Calculated properties

clean Ir(111) surface, etch step SF6(g) → 3 F (each on 1 Ir) + SF3 (near the surface, with no covalent bond to it), where the SF3 is held as a cation (SF6 breaking its S-F bond), in-plane supercell area: 1.02 nm2 by r2SCAN+rVV10 (remark: a structure isn't fully relaxed) → Bader atomic charge of the reacting iridium atom in the transition-state structure 0.12 e, Bader atomic charge of the reacting sulfur atom in the transition-state structure 3.20 e, Bader atomic charge of the reacting fluorine atom in the transition-state structure -0.57 e